DFT results

When CsZnI3 (Cmc21) is calculated with HSE06 hybrid DFT, the calculated direct gap Eg^dir is 4.09 eV, the calculated band gap with SOC is 3.78 eV and the calculated Eg^dir (with SOC) is 3.78 eV.